DFT results

r2SCAN+rVV10 with HSE06 band edges run on InAsS3 (Cmc21), Ni atom occupying an As lattice site (Ni(As)), in the growth that favours it most finished: energy of defect formation with the Fermi level at the gap centre = 0.33 eV
r2SCAN meta-GGA run on C54 titanium digermanide (Fddd), isolated P impurity (remark: it replaces Ge) finished: dissolution enthalpy under solute-saturated conditions = 0.81 eV, solute misfit volume = -3.5 Å³ per solute atom
r2SCAN meta-GGA run on zinc blende boron nitride, Na(i) migration, singly positive (remark: this method missed its lab check) finished: migration energy E_m for 3D transport = 1.76 eV
r2SCAN with HSE06 band edges run on beta-NaFeO2-type magnesium tin nitride, antisite Mg on the Sn sublattice (Mg(Sn)), in equilibrium with the phases into which the crystal would decompose finished: energy of defect formation with the Fermi level at the gap centre = 3.14 eV
r2SCAN+rVV10 on a learned potential's paths run on HgTe (F-43m), Hg migration by the vacancy mechanism, path: the easiest finished: barrier height for migration = 0.95 eV
r2SCAN meta-GGA run on (010) CsTaB2O6 surface (Pmn21), top layer O, then Cs and Ta finished: vertical relaxation of surface oxygen (negative towards the centre of the slab) = -0.04 Å
r2SCAN+rVV10 run on Sr6NiIr (C2/m) finished: exfoliation energy normalised by in-plane area = 40.2 meV Å⁻², energy of exfoliation = 258 meV/atom, monolayer density of states at the Fermi level = 0.33 per eV per atom, work function W of the 2D sheet = 2.49 eV, vertical distance between the top and bottom atoms of a layer = 3.90 Å
r2SCAN with HSE06 band edges run on CuAu-ordered GaAs0.5P0.5 (P-4m2), As interstitial (As(i)), in the growth that favours it most finished: formation energy at the VBM for charge state +3 = 3.38 eV, formation energy at the VBM for charge state +2 = 3.54 eV, formation energy at the VBM for charge state +1 = 3.04 eV, formation energy at the VBM for charge state 0 = 3.80 eV, formation energy at the VBM for charge state -1 = 4.76 eV
r2SCAN+U run on SrV6O11 (Cc) finished: magnetic moment per atom = 0.3 Bohr magnetons per atom
r2SCAN with HSE06 band edges run on barium zirconium oxide (I4/mcm), F atom occupying an O lattice site (F(O)), site 4a at 0 0 0.25, in the growth that favours it most (remark: further charges may be stable) finished: energy of defect formation with the Fermi level at the gap centre = -1.37 eV
HSE06 hybrid DFT run on 4H-carborundum, N–N defect pair (N(C)–N(C)) finished: E_b (Fermi energy at the valence band edge, positive if bound) = -0.48 eV, E_b (Fermi energy at mid-gap, positive if bound) = -0.48 eV, E_b (Fermi energy at the conduction band edge, positive if bound) = 0.15 eV, E_b (neutral pair from neutral constituents, positive if bound) = 0.15 eV
r2SCAN+rVV10 with HSE06 band edges run on C4H2Cl2N4O2 (C2/c), S atom occupying an O lattice site (S(O)), site 8f at 0.02 0.16 0.08, in equilibrium with the phases into which the crystal would decompose (remark: further charges may be stable) finished: energy of defect formation with the Fermi level at the gap centre = -0.02 eV